crystal	system	method	remark	NQCC C_Q for ²H [MHz]	electric field gradient asymmetry parameter
a-InGaZnO4 (cooling rate 3 K/ps)	H atom (of a hydroxyl; nearest O at 0.981 and 1.80 Å; its O has In at 2.08 Å (which has 6 O), In at 2.16 Å (5 O)) at interstitial H (charge -1; as a hydroxyl; nearest metals Ga at 2.4 Å, Ga at 2.4 Å, In at 2.6 Å, In at 2.7 Å and In at 2.9 Å)	r²SCAN	such values missed their lab check, which had only other elements; a learned potential made the glass; metals trap two of the electrons, and in HSE06 such forms are almost never as stable as charge +1	0.236	0.08